Q: What does r2SCAN give for Ga1 Ge5 Mn6 Zr1 (#187)?
A: The mean energy of a set of vacancies is 1.94 eV.